| Crystal | Symmetry | System | Method | Result | expt. |
|---|---|---|---|---|---|
| PWO | I4_1/amd, no. 141 | compare: structure | LDA against the same structure | LDA energy relative to the lower-energy structure reported for its trial 74 meV per atom | - |
| Na5Au4O8F | C2/m, no. 12 | - | DFT-r2SCAN | E_form -1.12 eV/atom | - |
| BTO | P4_1, no. 76 | - | DFT-r2SCAN | density 5.95 g/cm^3; energy above the lowest-energy combination of other phases -41 meV per atom; atomisation energy per atom 6.46 eV/atom | BaTiO3 (P4mm): density 6 g/cm³ (300 K) |
| Hg2TeI2 | Cc, no. 9 | - | DFT-HSE06 | E_form -0.36 eV/atom | - |
| yttrium borate | R-3c, no. 167 | - | r2SCAN+U | density 4.13 g/cm^3; energy above the lowest-energy combination of other phases 33 meV per atom | - |
| Au3SBr | R3m, no. 160 | - | r2SCAN+rVV10 | E_form 0.05 eV/atom | - |
| AgTaO3 | F-43m | - | DFT-r2SCAN | magnetization M 0.00 Bohr magnetons per atom | - |
| La3O3TeI | P4/nmm, no. 129 | - | r2SCAN+rVV10 | magnetization M 0.00 Bohr magnetons per atom | - |
| LuSe2 | P2_1/c, no. 14 | - | r2SCAN+rVV10 | magnetization M 0.00 Bohr magnetons per atom | - |
| Ti3Cr3SiP2 | P-62m, no. 189 | - | DFT-r2SCAN | shear elastic modulus 106 GPa; modulus of elasticity in tension 258 GPa | - |
| WBr2F | Cmcm | - | r2SCAN+U+rVV10 | maximum magnetic moment on an individual atom 1.42 μ_B; magnetization 0.00 T | - |
| Ag2SrSiS4 | I-42m, no. 121 | - | DFT-HSE06 | cell volume per atom 22.2 Å³ per atom | - |
| TlMn2OF7 | Imm2, no. 44 | - | r2SCAN+U | calculated smallest direct band-gap energy E_g,dir 0.74 eV | - |
| MnFe2S4 | Pmn21 | - | DFT-r2SCAN | maximum magnetic moment on an individual atom 4.06 μ_B; magnetization 0.00 T; magnetic energy difference ΔE = E_other − E_FM (lowest-energy other order) -459 meV per magnetic atom | - |
| CsHg2AuI6 | P1, no. 1 | - | DFT-HSE06 | calculated E_g 2.59 eV | - |
| W3Ni3SiP2 | P-62m, no. 189 | - | DFT-r2SCAN | K_0 272 GPa | - |